Crystal & Space group & Functional & Remark & Lowest zone-center optical phonon frequency (negative if imaginary) [cm-1] \\
\hline
Mg$_{3}$ZrAu$_{2}$ & Pmc2$_{1}$, orthorhombic & PET-OMAD-S (machine-learned potential) & doubtful: it relaxed to a cell whose proportions differ from the given one's by over 8% & 40.59 \\
Fe$_{7}$GaAl$_{4}$ & P$\bar{3}$m1, trigonal & GGA-PBEsol & - & 94.43 \\
MgPd$_{2}$Cu & Fm$\bar{3}$m, cubic & EAM (force field) & - & 131.4 \\
La2CoAg & P21/m & PET-OMat-S (machine-learned potential) & doubtful: it relaxed to a cell whose proportions differ from the given one's by over 8% & 38.29 \\
La$_{2}$AgCu & Pmc2$_{1}$, orthorhombic & MACE-MPA-0 (machine-learned potential) & - & 41.36 \\
Ta$_{5}$W$_{4}$Cu & P4/mmm, tetragonal & PET-OMAD-S (machine-learned potential) & - & 41.54 \\
InTaOBr4 & C2 & rVV10 & - & 19.48 \\
InNiBi & F-43m & LDA & - & 126.4 \\
Nb$_{4}$VGe$_{3}$ & I4/mcm, tetragonal & PET-MAD-S 1.6 (machine-learned potential) & - & 103.8 \\
NbMnCoGa & F-43m & MACE-MPA-0 (machine-learned potential) & - & 204.2 \\
Fe$_{5}$CoPt$_{4}$ & Pmmm, orthorhombic & EAM (force field) & - & 28.93 \\
V$_{4}$Cr$_{2}$Mn$_{3}$ & P$\bar{3}$m1, trigonal & GGA-PBEsol & - & 191.0 \\
CuFeSb & R3m, rhombohedral & SevenNet-l3i5 (machine-learned potential) & - & 42.58 \\
LaRhNiSi$_{2}$ & I$\bar{4}$m2, tetragonal & MACE-MPA-0 (machine-learned potential) & - & 102.1 \\
Sc$_{3}$AsTe$_{2}$ & C2/c, monoclinic & GGA-PBEsol & - & 63.58 \\
TiNbAl$_{6}$ & C2/m, monoclinic & PET-OMat-S (machine-learned potential) & - & 159.9 \\